With DFT (r2SCAN), we obtain for ErGeNi$_{4}$ in No. 65 a mean energy of a set of vacancies of 1.42 eV. With DFT (r2SCAN), we obtain for C14 Be$_{2}$Fe in No. 194 a mean energy of a set of vacancies of 2.17 eV. With DFT (r2SCAN), we obtain for Ge$_{4}$La$_{5}$ in No. 62 a mean energy of a set of vacancies of 1.15 eV. Calculations on Co$_{3}$Hf$_{2}$Si$_{4}$ in No. 60 with DFT (r2SCAN) yield a mean energy of a set of vacancies of 1.80 eV.